Computed values

the reaction Ru(MeCp)2* → Ru(cyclo[C(CH2)CHCHCHCH])(MeCp)* + H* on Ru(0001) precovered with 7.5 O per nm², 1.59 nm² cell
functional: rev-vdW-DF2
remark: the barrier may be too high, as the path starts above the reactants' lowest state
breaking C-H bond distance at the TS: 1.48 angstrom
imaginary frequency of the transition state (magnitude, rigid slab): 882 cm⁻¹
net QTAIM charge on the adsorbate in the transition state: 0.15 e
ZPE difference between transition state and initial state: -0.12 eV

reaction Ir(EtCp)(cod)* → Ir(cyclo[CCH2CH2CHCHCH2CH2CH])(EtCp)* + H* on Ir(211) precovered with 5.5 H per nm², 1.82 nm² cell, cod: 1,5-cyclooctadiene
functional: rev-vdW-DF2
remark: the barrier may be far too high, as the path may not begin at the reactant's lowest pose
breaking C-H bond distance at the TS: 1.43 angstrom
imaginary frequency of the transition state (magnitude, rigid slab): 598 cm⁻¹
net QTAIM charge on the adsorbate in the transition state: -0.02 e
ZPE difference between transition state and initial state: -0.10 eV

CH$_{3}$CH$_{2}$OH* → CH$_{3}$CHOH* + H* on Rh(111) precovered with 1.3 hfac nm⁻², 1.57 nm² cell, hfac: hexafluoroacetylacetonate
functional: rev-vdW-DF2
breaking C-H bond distance at the TS: 1.51 angstrom
imaginary frequency of the transition state (magnitude, rigid slab): 876 cm⁻¹
net QTAIM charge on the adsorbate in the transition state: 0.13 e
ZPE difference between transition state and initial state: -0.17 eV

the reaction CH3C(CH2)CH3* → CH3C(CH)CH3* + H* on Ni(111)
functional: rev-vdW-DF2
breaking C-H bond distance at the TS: 1.74 angstrom
imaginary frequency of the transition state (magnitude, rigid slab): 776 cm⁻¹
net QTAIM charge on the adsorbate in the transition state: -0.32 e
ZPE difference between transition state and initial state: -0.15 eV

reaction Cu(P(CH3)3)(Cp)* → Cu(cyclo[CCHCHCHCH])(P(CH3)3)* + H* on Al/Cu-terminated η2-CuAl(001) (axes b < c < a)
functional: rev-vdW-DF2
breaking C-H bond distance at the TS: 1.63 angstrom
imaginary frequency of the transition state (magnitude, rigid slab): 1067 cm⁻¹
net QTAIM charge on the adsorbate in the transition state: -1.06 e
ZPE difference between transition state and initial state: -0.19 eV

HCOOH* → COOH* + H* on Cp-precovered Mo(321) (2.4 Cp/nm²), 1.67 nm² cell
functional: rev-vdW-DF2
remark: the layer has a lower arrangement that the search missed; the barrier may be far too high, as the path may not begin at the reactant's lowest pose
breaking C-H bond distance at the TS: 1.39 angstrom
imaginary frequency of the transition state (magnitude, rigid slab): 513 cm⁻¹
net QTAIM charge on the adsorbate in the transition state: -0.94 e
ZPE difference between transition state and initial state: -0.09 eV

reaction cyclo[C(CH2CH3)CH2CH2CHCH]* → EtCpH* + H* on Al-terminated Ni2Al3(10-11), EtCpH: 1-ethylcyclopentadiene
functional: rev-vdW-DF2
breaking C-H bond distance at the TS: 1.94 angstrom
imaginary frequency of the transition state (magnitude, rigid slab): 291 cm⁻¹
net QTAIM charge on the adsorbate in the transition state: -2.10 e
ZPE difference between transition state and initial state: -0.15 eV

surface reaction CH$_{3}$C(CH)(CH$_{3}$)NH$_{2}$_ads → CH$_{3}$C(C)(CH$_{3}$)NH$_{2}$_ads + H_ads on single-crystal W(110)
functional: rev-vdW-DF2
breaking C-H bond distance at the TS: 1.63 angstrom
imaginary frequency of the transition state (magnitude, rigid slab): 822 cm⁻¹
net QTAIM charge on the adsorbate in the transition state: -0.97 e
ZPE difference between transition state and initial state: -0.11 eV

the reaction CH3CH2CH2* → CH3CHCH2* + H* on Al/Ru-terminated RuAl(110)
functional: rev-vdW-DF2
breaking C-H bond distance at the TS: 1.51 angstrom
imaginary frequency of the transition state (magnitude, rigid slab): 741 cm⁻¹
net QTAIM charge on the adsorbate in the transition state: -0.39 e
ZPE difference between transition state and initial state: -0.09 eV

*Pt(CH$_{2}$CHCH$_{2}$)$_{2}$ + *O → *Pt(CH$_{2}$CHCH$_{2}$)(CH$_{2}$CHCH) + *OH on Pt(111)
functional: rev-vdW-DF2
breaking C-H bond distance at the TS: 1.38 angstrom
length of the forming H-O bond in the transition state: 1.25 angstrom
imaginary frequency of the transition state (magnitude, rigid slab): 1468 cm⁻¹
net QTAIM charge on the adsorbate in the transition state: -0.30 e
ZPE difference between transition state and initial state: -0.15 eV

surface reaction CH$_{3}$CH$_{2}$CHC_ads → CH$_{3}$CHCHC_ads + H_ads on CoSi$_{2}$(110), Co/Si termination
functional: rev-vdW-DF2
breaking C-H bond distance at the TS: 1.55 angstrom
imaginary frequency of the transition state (magnitude, rigid slab): 592 cm⁻¹
net QTAIM charge on the adsorbate in the transition state: -1.65 e
ZPE difference between transition state and initial state: -0.16 eV